First-principles data

When an atomically thin sheet of monoclinic PtTe6V2 in C2/m (1 layer) is calculated with r²SCAN+D3(BJ), the work function is 5.1 eV.
We ran DFT (r2SCAN) on the (10-11) facet of rhombohedral AgCu2Sn4 in R-3m (11.2 Å film) and found that its work function is 4.3 eV.
We ran DFT-PBEsol on a (10-10) slab of Au3Rh2Y3 (about 12 Å thick (on the ordered crystal's own axes), with Pd for the outermost Rh) and found that its work function is 3.5 eV.
We ran r²SCAN+D3(BJ)-ATM on the (110) facet of monoclinic Ag2Ba4Pt in C2/m (13.5 Å film) and found that its work function is 2.4 eV.
When the (100) facet of tetragonal AlBaInPd2 in P4/nmm (4.6 Å film) is calculated with WC, the work function is 1.6 eV.
When a (0001) slab of Al3Ti4 (about 11 Å thick, with Si for the outermost Al) is calculated with DFT-PBEsol, the work function is 4.2 eV.
We ran DFT (LDA) on the (100) facet of tetragonal CuSn4 in P4/nbm (6.3 Å film) and found that its work function is 4.3 eV.
When the (0001) facet of hexagonal NiSn3 in P6_3/m (7.9 Å film) is calculated with rVV10, the work function is 4.2 eV.